Computed values

DD-r2SCANH with spin-orbit coupling gives orthorhombic MgGeN2 in Pna21 an Eg^dir − Eg (DD-r2SCANH) of 0.00 eV.